formula & system & functional & remark & minimum nonbonded Ti(ads)···Cl(surf) distance [angstrom] & largest-magnitude change in Ti-N bond length on adsorption (signed) [angstrom] \\
\hline
Ti(NMe2)4 adsorbed on Si0.5Ge0.5(100)-(2×1), with one Cl on each dimer atom & coverage 0.82 per nm², intact & r2SCAN+rVV10 & the gap nearly closes, so it's sensitive to the cell and method; one random arrangement of the alloy; at best metastable, as a reacted form is lower in r2SCAN+rVV10 & 3.97 & 0.011 \\